Calculated properties

crystal & space group & system & theory & nearest-neighbour Co–Se distance, charge state +2 [Å] & nearest-neighbour Co–Se distance, charge state +1 [Å] \\
\hline
ordered Mg$_{0.5}$Zn$_{0.5}$Se & P-4m2 & interstitial Co atom, an ordered alloy & DD-RSH-CAM & 2.47 & 2.41 \\